Crystal; Symmetry; System; Method; Result
BaCd2Sb2; P-3m1; (10-11) face, t_film = 11.2 Å; DFT (PBE); valence band maximum below the vacuum level 3.78 eV
α-moly disilicide; I4/mmm; (110) face, t_film = 6.8 Å; DFT (PBE); density of states at the Fermi level 0.543 states/eV per atom